First-principles data

[rev-vdW-DF2] the reaction NH3* + O* → NH2* + OH* on Al/Ni-terminated NiAl(110) (remark: not checked against measurements): ΔE_rxn (species adsorbed separately) = 0.49 eV